{"compound": "TlAgScCl6", "space_group": "C2", "method": "r2SCAN+rVV10", "modulus of the Ag atomic spin moment with SO coupling [μB]": 0.36}
{"compound": "La6Sn2CN", "space_group": "Fm-3m", "method": "r2SCAN meta-GGA", "shear modulus G [GPa]": 44.1, "E [GPa]": 109, "Poisson's ratio": 0.24, "crystal density [g/cc]": 6.61, "bulk modulus [GPa]": 70.5, "A^U": 0.09}
{"compound": "TlVBr4", "space_group": "C2/m", "method": "r2SCAN+U+rVV10", "distance between the nearest vanadium and bromine atoms [Å]": 2.51, "distance between the nearest thallium and bromine atoms [Å]": 3.26}
{"compound": "BaSrZn", "space_group": "I4mm", "method": "r2SCAN meta-GGA", "spontaneous magnetization [T]": 0.011, "spin polarization of the density of states at the Fermi level [%]": -16}